Calculated properties

Hf1 Nb1 O8 Ta1 Ti1 (space group P-1, No. 2) by AM05 (remark: doubtful) → density of states within about 0.4 eV of the Fermi level 0.498 states/eV per atom, spin polarisation near the Fermi level 18.29 %
Ge1 Hf1 (space group P-3m1, No. 164) by PBEsol → density of states within about 0.4 eV of the Fermi level 0.618 states/eV per atom
In2GaSe4, sheet by PW91 → density of states within about 0.4 eV of the Fermi level 0.347 states/eV per atom
Pa3 Sb4 (space group I-43d, No. 220) by PBEsol → density of states within about 0.4 eV of the Fermi level 2.144 states/eV per atom, shear modulus (Hill average) 49.34 GPa, Young's modulus (Hill average) 127.1 GPa, elastic constant C11 182.4 GPa, elastic constant C12 58.94 GPa, elastic constant C44 42.46 GPa
RuWO5 (space group Amm2), N substituting for O (next to 2 W), 10% N by PBEsol → density of states within about 0.4 eV of the Fermi level 0.294 states/eV per atom
Mo1 Nb1 Se8 W2 (space group P3m1, No. 156) by LDA → density of states within about 0.4 eV of the Fermi level 0.216 states/eV per atom
C1 N2 Ti3 (space group C2/m, No. 12), point defect Mn_Ti (site 1 of 2), substituted fraction x = 1/15 by PBEsol → density of states within about 0.4 eV of the Fermi level 0.370 states/eV per atom, spin polarisation near the Fermi level 0.29 %, net spin moment of the cell 0.692 μB, largest spin moment on one atom 0.803 μB
B4 Ni3 Os1 (space group Pm, No. 6) by LDA → density of states within about 0.4 eV of the Fermi level 0.370 states/eV per atom
AlB2-type HfB2 by optB88-vdW → density of states within about 0.4 eV of the Fermi level 0.100 states/eV per atom
HfPd2 (space group I4/mmm), under +2.4% of biaxial strain in the (001) plane by revPBE → density of states within about 0.4 eV of the Fermi level 0.537 states/eV per atom
ordered Mg0.5Cd0.5 (space group P3m1, No. 156), point defect Li_Mg (site 2 of 3), 16.7% Li doping by r2SCAN → density of states within about 0.4 eV of the Fermi level 0.315 states/eV per atom
Sb1 Sc1 Se1 Te2 (space group R3m, No. 160), point defect V_Te (q = 0) (next to 3 Sc), biaxially strained by -1% in the (0001) plane (ordered-cell indices), supercell of 35 atoms by PBEsol (remark: doubtful) → density of states within about 0.4 eV of the Fermi level 0.274 states/eV per atom
Sc4Al3Cu (space group Im-3m) by r2SCAN → density of states within about 0.4 eV of the Fermi level 0.602 states/eV per atom, shear modulus (Hill average) 46.77 GPa, Young's modulus (Hill average) 118.3 GPa, highest zone-centre vibration of the computed cell 359.1 cm⁻¹, Poisson's ratio (Hill average) 0.265
Co3 Cu3 Pt2 (space group P-4m2, No. 115) by PBE → density of states within about 0.4 eV of the Fermi level 0.993 states/eV per atom, spin polarisation near the Fermi level -61.73 %, largest spin moment on one atom 1.790 μB
bcc Ta, point defect Ta_i (q = 0), calculated in a cell of 32 atoms by PBEsol → density of states within about 0.4 eV of the Fermi level 1.025 states/eV per atom
C1 Hf1 N2 Zr2 (space group P3m1, No. 156), point defect Hf_Zr (q = 0) (next to 6 N), calculated in a cell of 24 atoms by PBE → density of states within about 0.4 eV of the Fermi level 0.296 states/eV per atom
Cu2 Ni1 (space group Immm, No. 71), point defect C_i (q = 0), calculated in a cell of 27 atoms by r2SCAN (remark: doubtful) → density of states within about 0.4 eV of the Fermi level 0.666 states/eV per atom
rock-salt AlAs (space group Fm-3m), neutral As vacancy, 54-atom cell by r2SCAN → density of states within about 0.4 eV of the Fermi level 0.260 states/eV per atom
Ge1 Pd6 Si2 (space group P31m, No. 157) by TPSS → density of states within about 0.4 eV of the Fermi level 0.213 states/eV per atom
As3 B5 Ga1 P3 (space group P3m1, No. 156) by LDA → density of states within about 0.4 eV of the Fermi level 0.137 states/eV per atom
Nb1 S2 Sn1 (space group P6_3/mmc, No. 194), point defect Se_S, substituted fraction x = 1/16 by PBE+rVV10L (remark: doubtful) → density of states within about 0.4 eV of the Fermi level 0.323 states/eV per atom
rock-salt HfN by r2SCAN+rVV10 → density of states within about 0.4 eV of the Fermi level 0.295 states/eV per atom
Fe3 Ge1 Hf1 Mn3 Si5 (space group P1, No. 1) by PBEsol (remark: not the ground state) → density of states within about 0.4 eV of the Fermi level 0.694 states/eV per atom, spin polarisation near the Fermi level -18.81 %, largest spin moment on one atom 1.517 μB, energy of mixing from HfMn3Fe3Ge6 and HfMn3Fe3Si6 in the P2 structure 5.811 meV/atom
Lu2 Zn17 (space group R-3m, No. 166), point defect Al_Zn (10-fold site), substituted fraction x = 1/34 by r2SCAN → density of states within about 0.4 eV of the Fermi level 0.199 states/eV per atom